compound  case  functional  remark  result
a 2-atom Pt cluster on monolayer h-BN  lowest form found, unreacted with the surface  PBEsol  the same calculation in r2SCAN+rVV10 missed its lab check  binding energy per atom relative to isolated adatoms (positive = bound) 0.64 eV; detachment energy of one atom to an isolated adatom 1.28 eV; energy per atom relative to the bulk metal 3.68 eV
a 6-atom Mo cluster on α-cristobalite SiO2(101) with 4.9 Si-H per nm²  lowest form found, unreacted with the surface  r2SCAN+rVV10  this method missed its lab check; rests on an intact structure that is metastable against reacting with the surface  binding energy per atom relative to isolated adatoms (positive = bound) 2.55 eV; detachment energy of one atom to an isolated adatom 3.17 eV; energy per atom relative to the bulk metal 3.20 eV; E_bind per atom, free-atom reference (positive = stable) 2.79 eV; fragmentation energy into adsorbed clusters of 4 and 2 atoms 4.29 eV; fragmentation energy into adsorbed clusters of 3 and 3 atoms 6.68 eV
4-atom Ni nucleus on a Ru(0001) substrate  minimum-energy configuration found, non-reacted with the surface  RPBE  the same calculation in r2SCAN+rVV10 missed its lab check  binding energy per atom relative to isolated adatoms (positive = bound) 0.22 eV; detachment energy of one atom to an isolated adatom 0.28 eV; energy per atom relative to the bulk metal 0.31 eV; E_bind per atom, free-atom reference (positive = stable) 3.82 eV; fragmentation energy into adsorbed clusters of 2 and 2 atoms 0.55 eV
5-atom molybdenum nucleus on the graphene surface  minimum-energy configuration found, non-reacted with the surface  rev-vdW-DF2  the same calculation in r2SCAN+rVV10 missed its lab check; the program warned about an electronic state  binding energy per atom relative to isolated adatoms (positive = bound) 3.33 eV; detachment energy of one atom to an isolated adatom 4.27 eV; energy per atom relative to the bulk metal 3.04 eV; E_bind per atom, free-atom reference (positive = stable) 3.72 eV; fragmentation energy into adsorbed clusters of 3 and 2 atoms 4.48 eV